First-principles data

Task: estimate the r²SCAN+D4 result for CdAs2 (I4122, #98).
Answer: theoretical density 5.81 g/cm^3 and energy relative to competing phases -26 meV per atom
As measured, it has a density of 5.88 g/cm³ (tetragonal).

Q: What does DFT (r2SCAN) give for BeBP2 (P-4m2, #115)?
A: The calculated VBM–CBM gap is 0.00 eV.

Task: estimate the DFT (r2SCAN) result for Ag3PdLi2 (P-3m1, #164).
Answer: ΔHf -0.18 eV/atom

Task: estimate the DFT (r2SCAN) result for La2C2S (C2/m, #12).
Answer: ΔHf -1.23 eV/atom

Q: What does r²SCAN+rVV10 give for La2IBr (P-6m2)?
A: The volume per atom is 30.4 Å³/atom.

Q: What does DFT (r2SCAN) give for In2Pb2IBr5 (P1, #1)?
A: The volume per atom is 39.6 Å³/atom.

Q: What does r²SCAN+rVV10 give for Na2Cs3GeAs3 (P-62m, #189)?
A: The theoretical density is 3.91 g/cm^3, the energy relative to competing phases is 34 meV per atom and the cohesive energy of the solid is 2.52 eV/atom.

Q: What does hybrid DFT (HSE06) give for Sr2MgUO6 (P21/c)?
A: The calculated VBM–CBM gap is 4.04 eV.

Q: What does DFT (r2SCAN) give for ZrScON (P4/mmm, #123)?
A: The volume per atom is 11.6 Å³/atom.

Task: estimate the DFT (r2SCAN) result for Nb2BaO6 (P-31m, #162).
Answer: net magnetic moment μ 0.00 μB per atom

Task: estimate the DFT (r2SCAN) result for Hg2Th (P6/mmm, #191).
Answer: ΔHf -0.34 eV/atom

Q: What does DFT (r2SCAN) give for PdCaNaH6 (F-43m, #216)?
A: The volume per atom is 10.2 Å³/atom.

Task: estimate the DFT (r2SCAN) result for PtFe2Ge (F-43m, #216).
Answer: theoretical density 11.75 g/cm^3, energy relative to competing phases 112 meV per atom, cohesive energy of the solid 4.87 eV/atom and DOS at EF 0.38 per eV per atom

Q: What does DFT (r2SCAN) give for Tl7Pd3 (P63mc, #186)?
A: The volume per atom is 23.9 Å³/atom.

Task: estimate the DFT (r2SCAN) result for IrLaH2 (Cmcm, #63).
Answer: net magnetic moment μ 0.00 μB per atom

Task: estimate the hybrid DFT (HSE06) result for InLi4NaO4 (Pmmn, #59).
Answer: calculated VBM–CBM gap 3.81 eV